Calculated properties

When MoAs (molybdenum monoarsenide) (space group P6_3/mmc) is calculated with PET-OMat-S (machine-learned potential), the atomic volume is 16 A^3/atom.
When Co3Ru3WTa (space group P4mm) is calculated with LDA, the calculated bandgap energy is 0.0 eV.